DFT results

Compound; System; Theory; Remark; Initial-state O 1s binding-energy shift (relative to its element's mean in the defect-free film) [eV]; Initial-state O 1s binding-energy shift (relative to the same atom without the defect) [eV]
a-InGaZnO4 model prepared by cooling at 3 K/ps; "O atom (bonded to 1 In, 2 Ga and 1 Zn; to 1 In, 1 Ga and 1 Zn without the defect; 3.60 Å from the defect) at an O vacancy holding one H (charge -1; as H on metal; the missing O was bonded to 1 In, 1 Ga and 2 Zn; nearest metals Zn at 1.6 Å, Zn at 1.9 Å, Ga at 2.2 Å, In at 2.6 Å and Ga at 3.0 Å)"; r2SCAN meta-GGA; "not checked against measurements; a learned potential made the glass; metals trap two of the electrons, and in HSE06 such forms are almost never as stable as charge +1; without the cell's charged background, about 0.2 eV higher per unit of positive charge; with the core hole its sign may differ"; 0.37; 0.10